DFT results

| formula | space group | system | method | remark | result |
|---|---|---|---|---|---|
| Ba2In2O5 | Ima2 | Zn substituting for In (6-fold site), 1 in 8 | HSE06 | - | ΔE$_{sub}$ 2.67 eV |
| double perovskite Ba$_2$MoNiO$_6$ | - | $\mathrm{Li_{i}}^{0}$ center, 40-atom simulation cell | Hartree-Fock | not the ground state | total magnetic moment per cell 7 Bohr magnetons; largest atomic spin magnetic moment 1.907 Bohr magnetons |